gas-phase reaction SeMe(SMe) → SeMe + SMe | CCSD(T)//PBE0-D3(BJ) (remark: not checked against measurements) | ΔH_diss(298 K) of the bond: 230.3 kJ/mol
gas-phase reaction MnBr(CO)5 → MnBr(CO)4 + CO | ωB97M(2)//PBE0-D3(BJ) (remark: this method missed its lab check) | ΔH_diss(298 K) of the bond: 138.5 kJ/mol
the gas-phase reaction PH2(tBu) → PH2 + tBu | ωB97M(2)//PBE0-D3(BJ) | ΔH_diss(298 K) of the bond: 284.2 kJ/mol
the gas-phase reaction BF3(py) → BF3 + pyridine, py: pyridine | PBE0-D3(BJ) (remark: this method missed its lab check) | ΔH_diss(298 K) of the bond: 101.9 kJ/mol | entropy change of the reaction at 298 K and 1 bar: 148 J/(mol K)
the gas-phase reaction PbCl2 → PbCl + Cl | PBE0-D3(BJ) (remark: spin-orbit coupling is treated only roughly) | ΔH_diss(298 K) of the bond: 327.4 kJ/mol | entropy change of the reaction at 298 K and 1 bar: 112 J/(mol K)
gas-phase reaction Zr(GeH3)Cl3 → ZrCl3 + GeH3 | CCSD(T)//PBE0-D3(BJ) (remark: not checked against measurements) | ΔH_diss(298 K) of the bond: 230.0 kJ/mol
gas-phase reaction Ti(NMe2)3 → Ti(NMe2)2 + NMe2 | r²SCAN-D4//PBE0-D3(BJ) (remark: not checked against measurements) | ΔH_diss(298 K) of the bond: 330.2 kJ/mol
the gas-phase reaction SnMe3(OPh) → SnMe3 + OPh | CCSD(T)//PBE0-D3(BJ) (remark: not checked against measurements) | ΔH_diss(298 K) of the bond: 294.0 kJ/mol